Crystal; Case; Functional; Remark; ²⁷Al C_Q [MHz]; Site spin magnetisation (Voronoi-cell integration) [electrons]
corundum (Al2O3); H interstitial (H(i)), charge 0, spin 1/2, about S6 symmetry, nucleus: Al with 6 O at 1.85 to 1.97 Å, 3.66 Å from the atom with the most spin, mean of 6 alike; PBEsol on HSE06 geometries; this charge is never the stable one; 2.06; 0.003